First-principles data

MACE-MPA-0 (machine-learned potential) run on tetragonal nickel (space group I4/mmm, #139) finished: max. Γ phonon freq. (computed cell) = 267.6 cm-1
MACE-MPA-0 (machine-learned potential) run on KTaO3 (space group Pm-3m) finished: max. Γ phonon freq. (computed cell) = 880.7 cm-1